{"formula": "K4TlF5", "sg": "I4", "case": "on the lattice of Rb4TlF5", "xc": "DFT-HSE06", "computed bandgap energy [eV]": 5.66}
{"formula": "BN", "sg": "#42", "case": "shear strain of +1.8% between the [001] and [010] directions", "xc": "DFT-HSE06", "computed bandgap energy [eV]": 4.70, "lab value": "unstrained BN (phase not stated): band gap = 5.9 eV (298 K)"}
{"formula": "Al2As4BGa", "sg": "#25", "xc": "DFT-HSE06", "computed bandgap energy [eV]": 1.38}
{"formula": "KS", "sg": "#194", "xc": "DFT (LDA)", "computed bandgap energy [eV]": 1.33}
{"formula": "AuInTe2", "sg": "#121", "xc": "DD-r2SCANH", "computed bandgap energy [eV]": 1.98}
{"formula": "CdSSe3Zn3", "sg": "#156", "xc": "PBEsol+D3(BJ)", "computed bandgap energy [eV]": 0.73}
{"formula": "BaCu2P4", "sg": "#70", "xc": "TM", "computed bandgap energy [eV]": 0.20}
{"formula": "Cd2GaNaSe4", "sg": "#121", "xc": "DFT-HSE06", "computed bandgap energy [eV]": 2.01}